DFT results

Task: estimate the PBE0-D3(BJ)//ωB97X-D3(BJ) result for the gas-phase dissociation In(OMe)3 → In(OMe)2 + OCH3 (remark: not checked against measurements).
Answer: dissociation energy at 0 K 2.56 eV

Q: What does r2SCAN-D4//ωB97X-D3(BJ) give for the gas-phase dissociation RhMe(CO)2 → Rh(CO)2 + CH3 (remark: not checked against measurements)?
A: The dissociation energy at 0 K is 2.19 eV.

Q: What does r2SCAN-D4//ωB97X-D3(BJ) give for the reaction Mo(CO)5(PH3)(g) → Mo(CO)4(PH3)(g) + CO(g) (remark: not checked against measurements)?
A: The dissociation energy at 0 K is 1.78 eV.

Q: What does ωB97M-V//ωB97X-D3(BJ) give for the gas-phase bond fission Si2F6 → 2 SiF3 (parent molecule: hexafluorodisilane) (remark: not checked against measurements)?
A: The dissociation energy at 0 K is 3.74 eV.

Task: estimate the CCSD(T)//ωB97X-D3(BJ) result for the gas-phase dissociation iPrCpH → iPrCp + H (parent molecule: 1-isopropylcyclopentadiene) (remark: not checked against measurements).
Answer: dissociation energy at 0 K 3.46 eV

Q: What does ωB97M-V//ωB97X-D3(BJ) give for the gas-phase dissociation AlMe3(OMe2) → AlMe2(OMe2) + CH3 (remark: not checked against measurements)?
A: The dissociation energy at 0 K is 3.83 eV.

Task: estimate the ωB97M-V//ωB97X-D3(BJ) result for the reaction Zr(NH2)3(g) → Zr(NH2)2(g) + NH2(g) (remark: not checked against measurements; a ground state's spin is unsure; spin-contaminated).
Answer: dissociation energy at 0 K 4.49 eV

Task: estimate the CCSD(T)//ωB97X-D3(BJ) result for the gas-phase dissociation OiPr → Me2CO + H (parent molecule: isopropoxyl radical) (remark: not checked against measurements).
Answer: dissociation energy at 0 K 0.43 eV